1. Zr₆AlS₂ (#58): r²SCAN average Bader volume per Zr atom 18.6 Å³, average Bader volume per Al atom 23.4 Å³, average Bader volume per S atom 21.2 Å³